Computed values

compound  system  theory  remark  result
dissociation of adsorbed MoOCl3 into adsorbed MoOCl2 and Cl on CH3-precovered Mo(110) (7.1 CH3 per nm²)  1.12 nm² cell  rev-vdW-DF2  the barrier may be too high, as the path starts above the reactants' lowest state; the saddle has no imaginary mode on a rigid slab; the layer rearranges into a higher form than its reference, and a lower one may exist; an earlier saddle may be higher  Mo-Cl distance in the transition state (breaking bond) 3.36 Å; net Bader charge on the adsorbate in the transition state -1.74 e; zero-point correction to the forward barrier -0.01 eV
the reaction MoOCl4* → MoOCl3* + Cl* on Si-terminated Mo3Si(110) precovered with 17.7 Mo per nm²  1.35 nm² cell  rev-vdW-DF2  -  Mo-Cl distance in the transition state (breaking bond) 3.04 Å; magnitude of the transition state's imaginary frequency (rigid slab) 45 cm-1; net Bader charge on the adsorbate in the transition state -2.04 e; zero-point correction to the forward barrier -0.01 eV